Computed values

Calculations on an In atom (bonded to 5 O; 3.84 Å from the defect) at an O vacancy holding two H (charge 0; as two H on metals; the missing O was bonded to 2 In, 1 Ga and 1 Zn; nearest metals Ga at 1.7 Å, Zn at 2.1 Å, In at 2.5 Å, In at 2.8 Å and Ga at 2.9 Å) in a-InGaZnO4 at a low density of 5.53 g/cm³ with LAK on r2SCAN geometries (remark: such values missed their lab check, which had only other elements; a learned potential made the glass) yield a C_Q (e²qQ/h) of ¹¹⁵In of 321 MHz.